Calculated properties

## Sr2CaPd2Pt7 [R-3m]
DFT-r2SCAN results
elastic constant (C11): 234 GPa
elastic constant (C12): 107 GPa
elastic constant (C13): 96.3 GPa
elastic constant (C33): 248 GPa
elastic constant (C44): 50.4 GPa
elastic constant (C14): 7.3 GPa

## C4H5LiO6 [P21]
r2SCAN+rVV10 results
elastic constant (C46): -3.5 GPa